First-principles data

We ran r2SCAN on Ca3NS in P3m1 and found that its net magnetic moment μ is 0.0 Bohr magnetons per atom.
We ran HSE06+D3 on AlGeSe in P-3m1 and found that its calculated band-gap energy is 1.1 eV.
We ran r2SCAN+D4 on tetragonal BiOCl in P4/nmm and found that its ρ is 7.70 g/cm3. When it is measured, the density is 7.72 g/cm³ (tetragonal, 298 K).
We ran r2SCAN+rVV10, from the optical spectrum on KTiNi5Te2 in P4/mmm, no. 123 and found that its ħω_p (Drude) is 2.85 eV.